First-principles data

We ran PET-OMAD-S (machine-learned potential) on a neutral Mg vacancy in Mg2Pt5Cu [I4/mmm] (32-atom cell, from the pure elements) and found that its formation energy E_f is 3.10 eV.

When a neutral Ca vacancy (site 2 of 3) in Ca5As4P4 [C2/m] (26-atom cell, from the pure elements) is calculated with PET-OMat-S+D3(BJ) (machine-learned potential), the formation energy E_f is 4.73 eV.

We ran PBEsol on BaSr3Cu2Si4O14 [Cm] (remark: doubtful: the gap is so narrow that the bands may be inverted) and found that its direction-averaged hole mass mh (harmonic mean) is 1.912 m_e.

When Cu₅Ge [#12] is calculated with HSE06 (remark: doubtful: it includes the strain energy of another functional's geometry), the formation energy is -0.01 eV/atom.

When the (110) surface of VPdAu [I4mm] (3.9 Å film) is calculated with LDA (remark: doubtful), the net magnetic moment μ is 0.46 μB/atom.

When a W₂MoGe₂Si₄(110) slab [#107] (4.6 Å film) is calculated with SevenNet-l3i5 (machine-learned potential), the E_surf is 1.17 J/m².

When CuAl₆ [#69] is calculated with r2SCAN, the lattice constant a is 3.965 Å, the length of lattice vector b is 3.971 Å, the c-axis lattice parameter is 26.89 Å, the crystallographic density Dx is 3.538 g/cm³, the mean nearest-neighbor separation is 2.712 Å and the average bond length from Cu to its 12 closest atoms is 2.661 Å.

We ran r2SCAN on Y on the Zr site (4-fold site) in Zr₃TiO₈ [#42] (1 in 6) and found that its substitutional energy is 2.39 eV.

We ran LDA on vanadium on the Ru site in FeSi-type RuSi (1 in 16) (remark: doubtful) and found that its total spin moment ms of the cell is 0.485 μ_B and its largest local magnetic moment (spin contribution) is 0.265 μ_B.

We ran PET-OMAD-S (machine-learned potential) on LaRhPdIn₂ [#129] and found that its formation energy is -0.59 eV/atom.

When a Ta₂Nb₂Ru(001) slab [#139] (16.3 Å film) is calculated with r2SCAN, the E_surf is 3.29 J/m².

We ran MACE-MPA-0 (machine-learned potential) on SrMg₂Sb₂O₈ [#147] and found that its formation energy is -2.13 eV/atom.

We ran PET-OMat-S (machine-learned potential) on GaAl₄AsSb₄ [#160] and found that its cell volume per atom is 29.0 Å^3/atom.

When Cd on the Sn site in stannite Cu₂HgSnTe₄ (1 in 4) is calculated with r2SCAN+rVV10, the theoretical E_gap (HOMO-LUMO) is 0.000 eV.

When the (10-10) surface of MgFe2 [P63/mmc] (12.4 Å film) is calculated with HSE12, the net magnetic moment μ is 1.84 μB/atom.

When the (100) surface of TiVAs [P4/nmm] (10.6 Å film) is calculated with r2SCAN, the mean nearest-neighbor separation is 2.530 Å, the geometric slab thickness excluding atomic radii is 9.172 Å and the minimum interatomic distance is 2.447 Å.

When a RuRh₂Co(110) slab [#123] (3.7 Å film) is calculated with PBEsol, the electronic DOS in a window of about ±0.2 eV centered on the Fermi energy is 1.513 states/eV per atom, the degree of spin polarisation around EF is -30.79 % and the largest local magnetic moment (spin contribution) is 1.900 μ_B.

We ran r2SCAN on a neutral Hf vacancy in HfVCo₄ [#216] (24-atom cell, from the pure elements) (remark: doubtful) and found that its formation energy E_f is 3.63 eV.

We ran HSE06 on a HfNiGe(010) slab [#62] (5.7 Å film) and found that its E_vac − EF is 4.47 eV.

We ran HSE06 on a Ti₃Ni₃Ge₂Si(101̄0) slab [#189] (16.0 Å film) (remark: doubtful: it includes the strain energy of another functional's geometry) and found that its E_surf is 2.42 J/m².

We ran r2SCAN on Hg substituting for Ag in AgAlS2 [P3m1] (1 in 9) and found that its lattice constant a is 3.523 Å, its c-axis lattice parameter is 6.945 Å, its ⟨d⟩ from the doped site to its 4 NNs is 2.911 Å and its ΔV/V (per-atom volumes) is 1.709 %.

We ran HSE06 on Ta on the Nb site (site 1 of 2) in Nb₂WMo₄ [#160] (1 in 8) and found that its substitutional energy is -0.14 eV.

We ran HISS on Cs2PbTe2 [C2/c] and found that its theoretical widest DOS gap near the Fermi level EF is 2.193 eV and its theoretical E_gap (HOMO-LUMO) is 2.193 eV.

When a NbPd(110) slab [#123] (11.8 Å film) is calculated with PBEsol+DMFT, the largest screened d-shell local moment in the paramagnetic phase is 0.325 μ_B, the maximum short-time (τ = 0) d-shell moment is 1.837 μ_B and the quasiparticle mass renormalisation is 1.173.

We ran HISS on a Ni₈Al(001) slab [#139] (3.5 Å film) (remark: doubtful: the cells may be in different spin or electronic states, so their differences needn't come from the stated change) and found that its net magnetic moment μ is 0.79 μB/atom.

We ran r2SCAN on a Na₂ZrSe₃(010) slab [#12] (6.0 Å film) and found that its electron affinity χ is 4.65 eV.

We ran LDA on a neutral Hg-on-Na antisite in Na2HgBr4 [Cmmm] (28-atom cell, from the pure elements) (remark: doubtful) and found that its formation energy E_f is 3.54 eV.

When MgCuZn₂Se₄ [#121] is calculated with PET-OMat-S (machine-learned potential), the cell volume per atom is 23.7 Å^3/atom.

We ran HSE06 on a WRuGe₂(110) slab [#225] (4.3 Å film) and found that its E_vac − EF is 4.75 eV.

When V₅S₈ [#12] is calculated with PBEsol+DMFT, the largest screened d-shell local moment in the paramagnetic phase is 1.881 μ_B and the maximum short-time (τ = 0) d-shell moment is 2.356 μ_B.

We ran PET-OMAD-S (machine-learned potential) on NbAg₃ [#225] and found that its cell volume per atom is 16.8 Å^3/atom.

When Mo on the P site in PH₄I [#129] (1 in 8) is calculated with LDA, the total spin moment ms of the cell is 1 μ_B and the largest local magnetic moment (spin contribution) is 1.079 μ_B.